Computed values

With rev-vdW-DF2, we obtain for the point defect Co_Rh (site 2 of 2) in Ru3Rh (P-6m2, #187) (Co doping level: 16.7%) (remark: doubtful) a total spin magnetic moment of the cell of 1.114 μ_B.
Calculations on the point defect N_O (site 2 of 6) in TaNbO5 (C2, #5) (N doping level: 10%) with mBJ yield a total spin magnetic moment of the cell of 1 μ_B and a highest spin magnetic moment among all atomic sites of 0.594 μ_B.